DFT results

HISS gives the (1 1 0) surface of orthorhombic AcBr2I in Cmcm (8.9-Å-thick slab) a theoretical minimum direct band gap of 4.293 eV.
HSE06 gives the (0 1 0) surface of monoclinic CuZnGaSe3 in Cm (7.9-Å-thick slab) a theoretical minimum direct band gap of 2.317 eV.
r2SCAN-L gives a sheet of ZrSnS2Se2 in C2/m (1 layer) a theoretical minimum direct band gap of 1.091 eV.
HISS+SOC gives the (11-20) surface of trigonal MgCd2SSe2 in P3m1 (3.9-Å-thick slab) a theoretical minimum direct band gap of 3.286 eV.
PBEsol+D3(BJ) gives the (0 1 0) surface of monoclinic KTlO in C2/m (7.2-Å-thick slab) a theoretical minimum direct band gap of 1.488 eV.
HSE12s predicts that trigonal Hf2SnS6 in P-31m has a theoretical minimum direct band gap of 1.928 eV and a hole effective mass (harmonic mean over directions) of 0.858 m₀.
HSE06 gives the (0 1 0) surface of triclinic RbSbS2 in P-1 (9.2-Å-thick slab) a theoretical minimum direct band gap of 2.663 eV.
HSE06@PBE predicts that a two-dimensional (2D) nanosheet of trigonal InGaSe2 in P3m1 (3 monolayers) has a theoretical minimum direct band gap of 1.565 eV.
HSE12 gives the (110) surface of GaAlBi2 in I-42d (9.0 Å film) a theoretical minimum direct band gap of 1.096 eV.
r2SCAN+rVV10 gives a two-dimensional (2D) nanosheet of monoclinic Mo2SeTe3 in Cm (2 monolayers) a theoretical minimum direct band gap of 0.980 eV.
HSE06 predicts that the (1 0 0) surface of monoclinic Na4GaI5 in C2/m (6.6-Å-thick slab) has a theoretical minimum direct band gap of 3.308 eV.
HISS predicts that a sheet of Ga2S3 in Cmc21 (2 layers) has a theoretical minimum direct band gap of 3.396 eV and a hole effective mass (harmonic mean over directions) of 0.661 m₀. Experimentally, bulk Ga2S3 (Cc) has a band gap of 3.2 eV.
HSE12 gives the (0 0 1) surface of cubic NbGaF6 in Fm-3m (13.4-Å-thick slab) a theoretical minimum direct band gap of 4.110 eV.
HSE06 predicts that the (11-20) surface of rhombohedral FrKCl2 in R-3m (7.0-Å-thick slab) has a theoretical minimum direct band gap of 4.865 eV.
HSE06@PBE gives monoclinic Cd6S5Te in C2 a theoretical minimum direct band gap of 1.645 eV.
HISS+SOC predicts that the (0001) surface of trigonal yttrium trifluoride in P-3c1 (6.9-Å-thick slab) has a theoretical minimum direct band gap of 10.20 eV.